CoSi2 (Fm-3m), fluorite-type structure, in uniaxial strain normal to (111), lateral lattice held | RPBE (remark: past the first instability in r2SCAN) | true tensile stress (at 27% tensile strain) 31.2 GPa | true tensile stress (at 28.5% tensile strain) 31.4 GPa | true tensile stress (at 29.2% tensile strain) 31.2 GPa | true tensile stress (at 30% tensile strain) 23.1 GPa
AlNi (#221), in tension along [111], other stresses relaxed | RPBE (remark: past the first instability in r2SCAN) | true tensile stress (at 15% tensile strain) 19.0 GPa | true tensile stress (at 17.5% tensile strain) 19.5 GPa | true tensile stress (at 20% tensile strain) 19.9 GPa | true tensile stress (at 22.5% tensile strain) 20.0 GPa | true tensile stress (at 25% tensile strain) 20.1 GPa | true tensile stress (at 27.5% tensile strain) 19.9 GPa
Rh (#225), under a constant hydrostatic pressure of 8 GPa, in tension along [100], other stresses relaxed, stress and strain counted from the hydrostatic state | RPBE | true tensile stress (at 1% tensile strain) 3.17 GPa | true tensile stress (at 2.5% tensile strain) 7.76 GPa | true tensile stress (at 5% tensile strain) 14.9 GPa | true tensile stress (at 7.5% tensile strain) 21.1 GPa | true tensile stress (at 10% tensile strain) 26.2 GPa
MoSi2 (#139), C11b structure, in tension along [101], other stresses relaxed | RPBE | true tensile stress (at 1% tensile strain) 4.34 GPa | true tensile stress (at 2.5% tensile strain) 10.3 GPa | true tensile stress (at 5% tensile strain) 18.5 GPa | true tensile stress (at 7.5% tensile strain) 24.6 GPa | true tensile stress (at 10% tensile strain) 29.1 GPa
C (#227), ordered alloy with Sn substituting for 1 of 16 C atoms, neutral C15Sn cell of symmetry F-43m, in tension along [111], other stresses relaxed | r²SCAN | true tensile stress (at 1% tensile strain) 5.42 GPa | true tensile stress (at 2.5% tensile strain) 11.8 GPa | true tensile stress (at 3.8% tensile strain) 15.1 GPa | true tensile stress (at 4.4% tensile strain) 16.0 GPa | true tensile stress (at 5% tensile strain) 16.4 GPa | true tensile stress (at 5.6% tensile strain) 16.4 GPa
AlN (#186), ordered alloy with Sc substituting for 1 of 2 Al atoms, wurtzite structure, neutral AlScN2 cell of symmetry P3m1, Sc fills whole (0001) planes, in tension along [0001], other stresses relaxed | GGA-PBEsol | true tensile stress (at 1% tensile strain) 0.93 GPa | true tensile stress (at 2.5% tensile strain) 2.68 GPa | true tensile stress (at 5% tensile strain) 6.37 GPa | true tensile stress (at 7.5% tensile strain) 10.9 GPa | true tensile stress (at 10% tensile strain) 15.8 GPa | true tensile stress (at 12.5% tensile strain) 20.6 GPa
TiN (Fm-3m), in uniaxial strain normal to (111), lateral lattice held | RPBE (remark: past the first instability in r2SCAN) | true tensile stress (at 51% tensile strain) 87.1 GPa
InSb (#216), in tension along [100], other stresses relaxed | GGA-PBEsol | true tensile stress (at 28.7% tensile strain) 8.93 GPa | true tensile stress (at 30% tensile strain) 8.59 GPa
Mo (#229), in uniaxial strain normal to (111), lateral lattice held | RPBE (remark: past the first instability in r2SCAN) | true tensile stress (at 15% tensile strain) 32.2 GPa | true tensile stress (at 18% tensile strain) 34.8 GPa | true tensile stress (at 21% tensile strain) 37.0 GPa | true tensile stress (at 24% tensile strain) 38.8 GPa | true tensile stress (at 27% tensile strain) 40.0 GPa | true tensile stress (at 30% tensile strain) 40.7 GPa
Cu (#225), in uniaxial strain normal to (110), lateral lattice held | RPBE (remark: past the first instability in r2SCAN) | true tensile stress (at 15% tensile strain) 14.5 GPa | true tensile stress (at 15.8% tensile strain) 14.8 GPa | true tensile stress (at 16.5% tensile strain) 15.0 GPa | true tensile stress (at 17.2% tensile strain) 15.2 GPa | true tensile stress (at 18% tensile strain) 15.4 GPa | true tensile stress (at 18.8% tensile strain) 15.6 GPa
Si (#227), ordered alloy with B substituting for 1 of 16 Si atoms, neutral Si15B cell of symmetry F-43m, in tension along [111], other stresses relaxed | RPBE | true tensile stress (at 15% tensile strain) 18.4 GPa | true tensile stress (at 15.4% tensile strain) 18.4 GPa | true tensile stress (at 15.9% tensile strain) 18.5 GPa | true tensile stress (at 17.5% tensile strain) 18.1 GPa | true tensile stress (at 20% tensile strain) 15.4 GPa
GaN (#186), wurtzite structure, under a constant hydrostatic pressure of 4 GPa, in tension along [0001], other stresses relaxed, stress and strain counted from the hydrostatic state | r²SCAN | true tensile stress (at 15% tensile strain) 39.5 GPa | true tensile stress (at 16.2% tensile strain) 38.5 GPa | true tensile stress (at 17.5% tensile strain) 37.0 GPa
AsGa (#216), in uniaxial strain normal to (100), lateral lattice held | RPBE | true tensile stress (at 1.2% tensile strain) 1.09 GPa | true tensile stress (at 3% tensile strain) 2.66 GPa | true tensile stress (at 6% tensile strain) 5.09 GPa | true tensile stress (at 9% tensile strain) 7.29 GPa | true tensile stress (at 12% tensile strain) 9.22 GPa | true tensile stress (at 15% tensile strain) 10.9 GPa
InP (#216), ordered alloy with Ga substituting for 1 of 4 In atoms, neutral In3GaP4 cell of symmetry P-43m, in tension along [111], other stresses relaxed | r²SCAN | true tensile stress (at 1% tensile strain) 1.23 GPa | true tensile stress (at 2.5% tensile strain) 3.03 GPa | true tensile stress (at 5% tensile strain) 5.91 GPa | true tensile stress (at 7.5% tensile strain) 8.48 GPa | true tensile stress (at 10% tensile strain) 10.6 GPa | true tensile stress (at 12.5% tensile strain) 12.1 GPa
TaN (P-6m2), WC-type structure, in tension along [2-1-10], other stresses relaxed | GGA-PBEsol | true tensile stress (at 1% tensile strain) 5.67 GPa | true tensile stress (at 2.5% tensile strain) 13.7 GPa | true tensile stress (at 5% tensile strain) 25.7 GPa | true tensile stress (at 7.5% tensile strain) 35.9 GPa | true tensile stress (at 10% tensile strain) 44.3 GPa | true tensile stress (at 12.5% tensile strain) 51.0 GPa
Ta (Im-3m), under a constant hydrostatic pressure of 8 GPa, in tension along [111], other stresses relaxed, stress and strain counted from the hydrostatic state | r²SCAN | true tensile stress (at 1% tensile strain) 2.20 GPa | true tensile stress (at 2.5% tensile strain) 5.46 GPa | true tensile stress (at 5% tensile strain) 10.3 GPa | true tensile stress (at 7.5% tensile strain) 13.2 GPa | true tensile stress (at 8.8% tensile strain) 13.4 GPa | true tensile stress (at 10% tensile strain) 13.6 GPa
IrO2 (#136), rutile-type structure, in tension along [100], other stresses relaxed | GGA-PBEsol | true tensile stress (at 30% tensile strain) 51.2 GPa | true tensile stress (at 32.5% tensile strain) 50.7 GPa | true tensile stress (at 35% tensile strain) 48.4 GPa
MgO (#225), in tension along [111], other stresses relaxed | r²SCAN | true tensile stress (at 1% tensile strain) 3.63 GPa | true tensile stress (at 2.5% tensile strain) 9.03 GPa | true tensile stress (at 5% tensile strain) 17.8 GPa | true tensile stress (at 7.5% tensile strain) 26.2 GPa | true tensile stress (at 10% tensile strain) 34.1 GPa | true tensile stress (at 12.5% tensile strain) 41.4 GPa
W (#229), in uniaxial strain normal to (110), lateral lattice held | GGA-PBEsol | true tensile stress (at 18% tensile strain) 50.7 GPa | true tensile stress (at 21% tensile strain) 53.3 GPa
LiTaO3 (R3c), LiNbO3-type structure, in uniaxial strain normal to (11-20), lateral lattice held | GGA-PBEsol | true tensile stress (at 1.2% tensile strain) 2.75 GPa | true tensile stress (at 3% tensile strain) 6.47 GPa | true tensile stress (at 6% tensile strain) 11.0 GPa | true tensile stress (at 7.5% tensile strain) 12.0 GPa | true tensile stress (at 9% tensile strain) 12.0 GPa | true tensile stress (at 12% tensile strain) 11.9 GPa
O2Si (#152), α-quartz structure, in tension along [10-10], other stresses relaxed | RPBE | true tensile stress (at 1% tensile strain) 0.90 GPa | true tensile stress (at 2.5% tensile strain) 2.46 GPa | true tensile stress (at 3.8% tensile strain) 4.09 GPa | true tensile stress (at 5% tensile strain) 5.81 GPa | true tensile stress (at 7.5% tensile strain) 9.51 GPa | true tensile stress (at 10% tensile strain) 13.3 GPa
TiSi2 (Fddd), C54 structure, axes b < a < c, in tension along [101], other stresses relaxed | RPBE | true tensile stress (at 15% tensile strain) 20.0 GPa | true tensile stress (at 16.2% tensile strain) 19.9 GPa | true tensile stress (at 17.5% tensile strain) 19.1 GPa
Ge (#227), under a constant hydrostatic pressure of 4 GPa, in tension along [111], other stresses relaxed, stress and strain counted from the hydrostatic state | r²SCAN | true tensile stress (at 15% tensile strain) 17.5 GPa | true tensile stress (at 17.5% tensile strain) 18.2 GPa | true tensile stress (at 20% tensile strain) 18.4 GPa | true tensile stress (at 22.5% tensile strain) 18.2 GPa | true tensile stress (at 25% tensile strain) 17.7 GPa
Si2W (#139), C11b structure, under a constant hydrostatic pressure of 8 GPa, in tension along [001], other stresses relaxed, stress and strain counted from the hydrostatic state | RPBE (remark: past the first instability in r2SCAN) | true tensile stress (at 10% tensile strain) 34.2 GPa | true tensile stress (at 12.5% tensile strain) 37.4 GPa | true tensile stress (at 15% tensile strain) 39.2 GPa | true tensile stress (at 17.5% tensile strain) 40.1 GPa | true tensile stress (at 20% tensile strain) 40.2 GPa | true tensile stress (at 22.5% tensile strain) 39.6 GPa
AlRu (#221), under a constant hydrostatic pressure of 8 GPa, in tension along [111], other stresses relaxed, stress and strain counted from the hydrostatic state | RPBE (remark: past the first instability in r2SCAN) | true tensile stress (at 15% tensile strain) 24.5 GPa | true tensile stress (at 17.5% tensile strain) 24.8 GPa | true tensile stress (at 20% tensile strain) 24.6 GPa | true tensile stress (at 22.5% tensile strain) 24.5 GPa | true tensile stress (at 25% tensile strain) 24.8 GPa | true tensile stress (at 27.5% tensile strain) 24.7 GPa
CSi (#186), 4H polytype, in tension along [10-10], other stresses relaxed | r²SCAN | true tensile stress (at 1% tensile strain) 4.93 GPa | true tensile stress (at 2.5% tensile strain) 12.1 GPa | true tensile stress (at 5% tensile strain) 23.2 GPa | true tensile stress (at 7.5% tensile strain) 33.0 GPa | true tensile stress (at 10% tensile strain) 41.3 GPa | true tensile stress (at 12.5% tensile strain) 47.8 GPa
Al (#225), in tension along [111], other stresses relaxed | GGA-PBEsol (remark: past the first instability in r2SCAN) | true tensile stress (at 32.5% tensile strain) 11.8 GPa | true tensile stress (at 35% tensile strain) 11.7 GPa | true tensile stress (at 37.5% tensile strain) 11.6 GPa